Relaxed structures from a DFT study of gaseous CoFCl(tmeda); name: chlorofluoro(tetramethylethylenediamine)cobalt

They can include metastable forms and fragments. An ion may have rearranged or come apart. Learned potentials proposed many of the starting structures.

The neutral form of CoFCl(tmeda) (6 C, 1 Cl, 1 Co, 1 F, 16 H and 2 N atoms, quartet), relaxed in ωB97X-D3(BJ):
27
pbc="F F F"
Co -0.965 1.065 0.69
F -2.585 0.996 -0.173
Cl -0.097 2.21 2.379
C 0.37 -1.215 2.113
N -0.505 -0.996 0.951
C -1.755 -1.758 1.098
C 0.172 -1.332 -0.317
C 1.142 -0.231 -0.737
N 0.451 1.062 -0.905
C -0.286 1.123 -2.179
C 1.4 2.181 -0.811
H 0.641 -2.284 2.203
H 1.281 -0.61 2.027
H -0.148 -0.885 3.021
H -1.561 -2.847 1.097
H -2.232 -1.481 2.048
H -2.44 -1.49 0.283
H 0.708 -2.296 -0.234
H -0.605 -1.455 -1.084
H 1.911 -0.098 0.037
H 1.663 -0.523 -1.668
H -1.034 0.323 -2.227
H 0.409 1.043 -3.037
H -0.832 2.073 -2.233
H 2.17 2.118 -1.602
H 0.852 3.127 -0.918
H 1.873 2.179 0.179

The cation of CoFCl(tmeda) (6 C, 1 Cl, 1 Co, 1 F, 16 H and 2 N atoms, charge +1, quintet), relaxed in ωB97X-D3(BJ):
27
pbc="F F F"
Co -0.816 1.294 0.129
F -2.369 1.036 -0.584
Cl 0.033 2.942 1.085
C -0.255 0.127 -2.458
N 0.509 0.503 -1.239
C 1.579 1.463 -1.606
C 1.077 -0.696 -0.566
C 0.015 -1.377 0.283
N -0.564 -0.411 1.254
C 0.349 -0.174 2.4
C -1.879 -0.881 1.755
H 0.429 -0.316 -3.199
H -1.047 -0.59 -2.21
H -0.725 1.023 -2.883
H 2.273 0.994 -2.323
H 1.127 2.351 -2.069
H 2.128 1.772 -0.708
H 1.483 -1.396 -1.314
H 1.916 -0.363 0.06
H -0.806 -1.746 -0.348
H 0.44 -2.244 0.815
H 1.314 0.214 2.054
H 0.507 -1.118 2.947
H -0.099 0.567 3.073
H -1.755 -1.83 2.301
H -2.296 -0.126 2.436
H -2.569 -1.022 0.914

The anion of CoFCl(tmeda) (6 C, 1 Cl, 1 Co, 1 F, 16 H and 2 N atoms, charge -1, triplet), relaxed in ωB97X-D3(BJ):
27
pbc="F F F"
Co 2.583 -2.068 1.619
F 1.066 -3.032 1.976
Cl 4.274 -0.809 1.109
C 1.541 2.127 -1.275
N 0.355 1.364 -0.939
C -0.687 1.529 -1.93
C 0.702 -0.033 -0.699
C -0.46 -0.94 -0.31
N -1.35 -0.396 0.717
C -2.362 -1.384 1.051
C -0.627 0.013 1.919
H 1.993 1.814 -2.245
H 1.295 3.2 -1.342
H 2.306 1.99 -0.494
H -0.893 2.603 -2.073
H -0.41 1.1 -2.923
H -1.613 1.049 -1.582
H 1.18 -0.485 -1.6
H 1.475 -0.06 0.085
H -0.015 -1.903 0.017
H -1.084 -1.156 -1.197
H -3.074 -0.96 1.778
H -1.925 -2.309 1.487
H -2.926 -1.662 0.145
H 0.066 0.831 1.676
H -1.352 0.396 2.656
H -0.059 -0.822 2.375

The neutral form of CoF(tmeda) (6 C, 1 Co, 1 F, 16 H and 2 N atoms, triplet), relaxed in ωB97X-D3(BJ):
26
pbc="F F F"
Co 0.49 0.051 1.638
F 1.759 0.705 2.768
C -2.437 -0.382 1.276
N -1.169 -0.651 0.581
C -0.999 -2.106 0.428
C -1.164 0.026 -0.733
C 0.233 0.064 -1.344
N 1.185 0.639 -0.396
C 1.156 2.101 -0.378
C 2.552 0.157 -0.586
H -2.428 -0.877 2.256
H -2.546 0.699 1.436
H -3.302 -0.752 0.69
H -1.022 -2.58 1.419
H -0.028 -2.335 -0.031
H -1.805 -2.535 -0.198
H -1.525 1.051 -0.571
H -1.873 -0.466 -1.428
H 0.563 -0.957 -1.586
H 0.203 0.622 -2.3
H 1.775 2.457 0.457
H 0.131 2.46 -0.207
H 1.529 2.529 -1.331
H 2.981 0.487 -1.554
H 3.174 0.534 0.238
H 2.567 -0.941 -0.544

The cation of CoF(tmeda) (6 C, 1 Co, 1 F, 16 H and 2 N atoms, charge +1, quartet), relaxed in ωB97X-D3(BJ):
26
pbc="F F F"
Co 0.851 0.159 1.314
F 1.485 0.993 2.722
C -2.015 -0.176 1.792
N -0.974 -0.655 0.851
C -0.919 -2.137 0.879
C -1.229 -0.15 -0.526
C 0.052 -0.151 -1.354
N 1.135 0.603 -0.665
C 0.945 2.069 -0.797
C 2.463 0.225 -1.199
H -1.792 -0.547 2.802
H -2.02 0.923 1.814
H -3.011 -0.538 1.486
H -0.68 -2.475 1.897
H -0.145 -2.507 0.193
H -1.89 -2.566 0.58
H -1.626 0.871 -0.437
H -2.004 -0.757 -1.023
H 0.408 -1.18 -1.507
H -0.139 0.277 -2.353
H 1.733 2.588 -0.236
H -0.028 2.37 -0.384
H 0.992 2.371 -1.856
H 2.535 0.464 -2.273
H 3.244 0.778 -0.658
H 2.629 -0.853 -1.061

The anion of CoF(tmeda) (6 C, 1 Co, 1 F, 16 H and 2 N atoms, charge -1, quartet), relaxed in ωB97X-D3(BJ):
26
pbc="F F F"
Co 2.963 -2.831 -1.987
F 1.351 -2.822 -1.043
C -0.496 -2.145 1.604
N -0.619 -0.778 1.13
C -1.341 0.061 2.057
C 0.685 -0.244 0.765
C 0.638 1.114 0.068
N -0.313 1.196 -1.032
C -0.094 0.164 -2.039
C -0.292 2.517 -1.624
H 0.057 -2.211 2.572
H 0.045 -2.741 0.852
H -1.499 -2.579 1.756
H -0.793 0.218 3.018
H -1.542 1.045 1.607
H -2.313 -0.401 2.296
H 1.336 -0.128 1.666
H 1.173 -0.987 0.117
H 0.379 1.911 0.788
H 1.675 1.334 -0.279
H -0.167 -0.838 -1.598
H 0.907 0.246 -2.517
H -0.861 0.258 -2.824
H -1.061 2.59 -2.41
H -0.511 3.28 -0.858
H 0.692 2.77 -2.086
